| compound | system | functional | remark | result |
|---|---|---|---|---|
| amorphous SiO2 with 4.1 OH/nm² | bis(N,N'-diisopropylacetamidinato)manganese adsorbed, supercell area 1.45 nm², p_gas = 10 Pa | transition-state theory on rev-vdW-DF2//r2SCAN+rVV10 | not checked against measurements; one patch of a glass that a learned potential made; the slab has a lower form | log10 θeq of the intact molecule at 250 °C, neglecting reactions -2.9 |
| clean Ru(0001) | bis(ethylcyclopentadienyl)ruthenium adsorbed on a full inhibitor layer of 1-hexene (bound by BuCHCH2 → C6H11* + ½ H2; 4.4 per nm²), supercell area 1.57 nm², p_gas = 10 Pa | transition-state theory on rev-vdW-DF2//r2SCAN+rVV10 | not checked against measurements; with estimated vibrations | log10 θeq of the intact molecule at 250 °C, neglecting reactions -9.5 |
| hydroxylated monoclinic HfO2(-111), with 2.3 terminal OH and 2.3 bridging OH per nm² | HfCl4 adsorbed on a full inhibitor layer of (dimethylamino)trimethylsilane (bound by SiMe3(NMe2) + H* → SiC3H9* + C2H7N; 3.1 per nm²), less one molecule per cell,, 1.31 nm² cell, gas at 10 Pa | transition-state theory on rev-vdW-DF2//r2SCAN+rVV10 | not checked against measurements; the reference layer relaxed to a lower form; with estimated vibrations | log10 θeq of the intact molecule at 250 °C, neglecting reactions 0.0 |
| amorphous Al2O3 with 7.2 OH/nm² | WCl5 adsorbed on a full inhibitor layer of bis(dimethylamino)dimethylsilane (bound by SiMe2(NMe2)2 + H* → SiC4H12N* + C2H7N; 1.8 per nm²), supercell area 1.11 nm², p_gas = 10 Pa | transition-state theory on rev-vdW-DF2//r2SCAN+rVV10 | not checked against measurements; it binds more strongly between the inhibitors; one patch of a glass that a learned potential made; rates may be too high at low temperature; the slab has a lower form; with estimated vibrations | log10 θeq of the intact molecule at 400 °C, neglecting reactions -9.0 |